DFT results

* gas-phase dissociative electron attachment e⁻ + SiMe2(CF3) → SiMe(CF3)⁻ + CH3: B2GP-PLYP-D3(BJ)//ωB97X-D3(BJ) (remark: not checked against measurements) thermochemical threshold energy at 0 K 1.36 eV
* Si(111), with one H on each top Si atom, etch step (*Si)2SiF2 + HF(g) + HF(g) → (*Si)SiF3 + *SiH + HF(g) (HF breaking the Si-Si back bond, with a second HF as the proton's relay; once the site has reacted with 1 HF), 1.15 nm² cell: transition-state theory on ωB97M-V//r2SCAN+rVV10 (remark: r2SCAN+rVV10 missed its lab check on barriers) log10 of the rate constant of crossing the barrier in s⁻¹ (from the adsorbed state, 25 °C) -13.8, log10 of the rate constant of crossing the barrier in s⁻¹ (from the adsorbed state, 250 °C) -2.6, log10 of the rate constant of crossing the barrier in s⁻¹ (from the adsorbed state, 600 °C) 3.3
* rutile TiO2 [P42/mnm], Sr on Ti's site: DD-RSH-CAM zero phonon line (electron capture at charge -1) 3.07 eV, relaxation energy (electron capture at charge -1) 1.45 eV, mean phonon energy (electron capture at charge -1) 61 meV, lower bound on the Huang Rhys factor (electron capture at charge -1) 23.6, classical barrier to nonradiative capture (electron capture at charge -1) 0.45 eV, emission peak if radiative (electron capture at charge -1) 1.62 eV
* bare CoSi2(111), ending in a Si-Co-Si trilayer, Cl atom (bonded to Si and Co of the surface) of adsorbed atomic Cl, coverage 0.91 per nm²: r2SCAN ΔSCF on r2SCAN+rVV10 geometries (remark: not checked against measurements) core-level Cl 2p3/2 binding-energy shift (relative to Cl bonded to H in gaseous HCl, after adding the adsorbate-free surface's work function) -3.32 eV, initial-state part of the Cl 2p3/2 shift (relative to Cl bonded to H in gaseous HCl, after adding the adsorbate-free surface's work function) 0.92 eV, final-state (screening) part of the Cl 2p3/2 shift (relative to Cl bonded to H in gaseous HCl, after adding the adsorbate-free surface's work function) -4.24 eV
* gas-phase reaction GaH2(CF3) → GaH + CHF3: ωB97M(2)//PBE0-D3(BJ) (remark: not checked against measurements) reaction enthalpy at 298 K 34.1 kJ/mol
* HfCp(NMe2)3 adsorbed on amorphous InGaZnO4 with 6.9 OH per nm², molecular adsorption, coverage 0.86 nm⁻²: r2SCAN+rVV10 (remark: one small patch, and a learned potential made the glass; the surface is metastable, as it has a lower form) net Bader charge on the adsorbate 0.18 e, vacuum level shift on adsorption -0.56 eV
* free-standing (100) slab of polar orthorhombic (Pca21) Hf0.5Zr0.5O2 with 5 cation layers, polar axis along c, alternating Hf and Zr planes, clean surfaces: r2SCAN+rVV10 (remark: not checked against measurements) effective coordination number in cation layer 1 (counted from the polarization's positive face) 4.8, effective coordination number in cation layer 2 (counted from the polarization's positive face) 6.0, effective coordination number in cation layer 3 (counted from the polarization's positive face) 6.3, effective coordination number in cation layer 4 (counted from the polarization's positive face) 6.0, effective coordination number in cation layer 5 (counted from the polarization's positive face) 4.8
* wurtzite gallium mononitride, H_i-v_Ga associate, total spin moment of 1 μB in the +1 charge state and 2 μB in the 0 charge state: HISS (remark: the spin is unsure; may be a broken-symmetry spin state) mass-weighted displacement ΔQ between the charge states (+1/0) 2.00 amu^½ Å, largest displacement of an atom between the charge states (+1/0) 0.19 Å
* gaseous GaMe(OEt), name: ethoxo(methyl)gallium: r2SCAN-D4//ωB97X-D3(BJ) (remark: not checked against measurements) vertical ionization energy 7.54 eV, adiabatic ionization energy 6.50 eV, vertical electron affinity 0.92 eV, adiabatic electron affinity 1.37 eV, anion vertical detachment energy 1.63 eV
* amorphous HfO2 with 6.7 OH per nm², reaction O-H* + Ru(EtCp)2 → O-Ru(EtCp)* + EtCpH (Ru(EtCp)2 = bis(ethylcyclopentadienyl)ruthenium) at a full inhibitor layer of acetylacetone (enol) (bound by Hacac + OH* → C5H7O2* + H2O; 3.3 per nm²), less one molecule per cell,, 1.19 nm² cell, gas at 10 Pa: transition-state theory on optB88-vdW//r2SCAN+rVV10 (remark: not checked against measurements; a higher saddle may lie on the way; crowded by its periodic images; from a constrained structure, not a true saddle; one patch of a glass that a learned potential made; with estimated vibrations) Arrhenius activation energy of the reaction from the adsorbed state (250 °C) 3.04 eV, log10 of the rate constant of the reaction from the adsorbed state in s⁻¹ (250 °C) -16.8
* dangling bond on an N atom bonded to two Si, near the Si3N4–Si(001) interface, depth in a-Si3N4 = 0.4 Å, relative to interface 1: TASK (remark: one site in one model; the defect moves or rebonds away from this site; the same calculation in HSE06 missed its lab check) transition level above valence band of Si (+1/0) 0.02 eV, transition level above valence band of Si (0/-1) 0.40 eV
* aqueous [Cu(C3H6NO3)(H2O)2], distorted seesaw, singlet, ligand bound by 1 alcohol OH and 1 amine N, protonated at coordinated alcohol O; ligand, in any protonation state: L-serinate: ωB97M-V/SMD//B3LYP-D4 with no outer waters (remark: a structure keeps a stray imaginary mode) Wiberg bond order from Cu to the ligand's amine N 0.24, Wiberg bond order from Cu to the ligand's alcohol OH 0.04, lowest Wiberg bond order from Cu to water 0.06, highest Wiberg bond order from Cu to water 0.17